Within DFT (r2SCAN), SrMg₂Ga₂ (space group I4/mmm) is found to have an ε″ (interband, 0.5 eV) of 26, an ε″ (interband, 0.75 eV) of 16, an ε″ (interband, 1 eV) of 12, an ε″ (interband, 1.25 eV) of 10, an ε″ (interband, 1.5 eV) of 20 and an ε″ (interband, 2 eV) of 21.
CaInGe (space group P-62m) was studied in DFT (r2SCAN), where its shear modulus μ equals 18.1 GPa, its Young's modulus E equals 48.5 GPa, its Poisson's coefficient ν equals 0.34, its ρ equals 5.14 g/cm^3, its bulk modulus B equals 49.7 GPa and its AU equals 0.35.
C₆H₄N₆ (space group P2₁/c) was studied in r²SCAN+rVV10, where its mean Bader charge on carbon atoms equals 0.12 e, its mean Bader charge on hydrogen atoms equals 0.07 e and its mean Bader charge on nitrogen atoms equals -0.17 e.
Within DFT (r2SCAN), Pr₂Hf₂O₅S₂ (space group I4/mmm) is found to have a shortest Hf–O bond length of 1.94 Å, a shortest Pr–O bond length of 2.58 Å and a shortest Pr–S bond length of 2.95 Å.